We ran r2SCAN meta-GGA on Fe4Ru7CuSn4 [P-43m, No. 215] and found that its ρ is 10.34 g cm⁻³, its cohesive energy per atom is 5.06 eV/atom and its Fermi-level density of states is 0.205 per eV per atom. When Bi3GaTe6 [P21/m] is calculated with r2SCAN+rVV10, the ρ is 7.04 g cm⁻³, the energy relative to competing phases is 17 meV/atom, the cohesive energy per atom is 2.85 eV/atom and the Fermi-level density of states is 0.01 per eV per atom. We ran r2SCAN meta-GGA on Ti2Co2NiCuIn2 [P-4m2, No. 115] and found that its ρ is 8.23 g cm⁻³, its energy relative to competing phases is 12 meV/atom, its cohesive energy per atom is 4.30 eV/atom and its Fermi-level density of states is 0.44 per eV per atom. We ran r2SCAN meta-GGA on Ta4CuC [P2/m, No. 10] and found that its ρ is 14.83 g cm⁻³, its energy relative to competing phases is 64 meV/atom, its cohesive energy per atom is 7.51 eV/atom and its Fermi-level density of states is 0.61 per eV per atom. When Hg2CdO2 [R-3m, No. 166] is calculated with r2SCAN meta-GGA, the ρ is 9.64 g cm⁻³, the energy relative to competing phases is 39 meV/atom and the cohesive energy per atom is 2.18 eV/atom. When ScWAs3 [C2/m, No. 12] is calculated with r2SCAN+rVV10, the ρ is 7.46 g cm⁻³, the energy relative to competing phases is 345 meV/atom, the cohesive energy per atom is 4.71 eV/atom and the Fermi-level density of states is 0.36 per eV per atom. When MgZnBeS3 [Cc, No. 9] is calculated with r2SCAN+rVV10, the ρ is 2.92 g cm⁻³, the energy relative to competing phases is 42 meV/atom and the cohesive energy per atom is 4.03 eV/atom. We ran r2SCAN+rVV10 on CuSn2O3 [P21/c, No. 14] and found that its ρ is 6.84 g cm⁻³, its energy relative to competing phases is 73 meV/atom, its cohesive energy per atom is 4.66 eV/atom and its Fermi-level density of states is 0.05 per eV per atom. We ran r2SCAN meta-GGA on NbMnB2 [Pnma, No. 62] and found that its ρ is 7.13 g cm⁻³, its energy relative to competing phases is 88 meV/atom, its cohesive energy per atom is 6.08 eV/atom and its Fermi-level density of states is 0.35 per eV per atom. We ran r2SCAN meta-GGA on Y2RuO5 [Pnma, No. 62] and found that its ρ is 5.46 g cm⁻³, its energy relative to competing phases is 164 meV/atom and its cohesive energy per atom is 6.34 eV/atom. When Pd7Pt6Cu19 [Fm-3m, No. 225] is calculated with r2SCAN meta-GGA, the ρ is 12.46 g cm⁻³, the cohesive energy per atom is 4.41 eV/atom and the Fermi-level density of states is 0.329 per eV per atom. We ran r2SCAN+U on dolerophanite (Cu2O(SO4)) and found that its ρ is 4.16 g cm⁻³ and its energy relative to competing phases is 10 meV/atom. As measured, it has a density of 4.171 g/cm³ (dolerophanite, 298 K, X-ray density, X-ray diffraction). We ran r2SCAN+U on FeScRuO5 [C2/m, No. 12] and found that its ρ is 5.11 g cm⁻³, its energy relative to competing phases is 49 meV/atom and its Fermi-level density of states is 0.08 per eV per atom. We ran r2SCAN meta-GGA on V7W2Ge [Cmmm, No. 65] and found that its ρ is 9.53 g cm⁻³, its cohesive energy per atom is 5.39 eV/atom and its Fermi-level density of states is 0.842 per eV per atom. We ran r2SCAN meta-GGA on BaLaNbO5 [Pna21] and found that its ρ is 6.38 g cm⁻³, its energy relative to competing phases is 43 meV/atom and its cohesive energy per atom is 6.65 eV/atom. When V(AsO4)F [P2/c, No. 13] is calculated with r2SCAN+U+rVV10, the ρ is 4.40 g cm⁻³ and the energy relative to competing phases is 27 meV/atom.